With AM05, we obtain for Cu₂LaLiP₂ (P-3m1) a theoretical band gap of 0.0 eV. Calculations on Ag₂CsBrCl₂ (Cmcm) with MS2 yield a theoretical band gap of 2.5 eV.